tetragonal Si8BAs [I-4] | r²SCAN | magnetic moment per atom: 0.0 μB per atom
trigonal Sr3Au2Zn2P4 [P-3m1] | r²SCAN+rVV10 | ΔE_f: -0.9 eV atom⁻¹
CuFeS2 [I-42d] | r²SCAN+rVV10 | electron density-of-states effective mass: 1.81 m₀ | effective electron mass m_n* in the direction of lowest mass: 1.27 m₀ | maximum directional electron effective mass: 1.78 m₀ | splitting between the lowest and next conduction bands at the conduction band minimum: 0.28 eV | DOS effective mass m_d* for holes: 1.85 m₀ | minimum eigenvalue of the hole effective-mass tensor: 0.79 m₀
Sc4N2S3 [C2/m] | r²SCAN+rVV10 | effective mass of electrons: 1.17 m₀
RbPaCl6 [R-3] | HSE | calculated band gap: 4.2 eV
La2YbPd2 [Cmmm] | r²SCAN | volume per atom: 28 Å³ per atom
Ba2ZnMoO6 [Fm-3m], gap: HSE06, wavelength: 589, thickness: 500 | r²SCAN with independent particles and HSE06's gap, where absorption reaches 1 per μm (remark: by direct transitions alone, 0.24 eV above the indirect gap) | photon energy at which the absorption coefficient reaches 1 μm⁻¹: 3.87 eV
orthorhombic CaCdTl4 [Cmmm] | GGA-PBEsol | density: 10.05 g/cm³ | density of states at the Fermi energy: 0.45 per eV per atom